## monoclinic zirconium dioxide (space group P2_1/c, #14), Pd_Zr, charge +1, spin 1/2, about C1 symmetry, nucleus: Zr with 7 O at 2.05 to 2.36 Å, 2.36 Å from the atom with the most spin
r2SCAN on HSE06 geometries results
remark: not checked against measurements; a lower, rearranged state exists
quadrupole interaction constant eQV_zz/h for zirconium-91: -41.0 MHz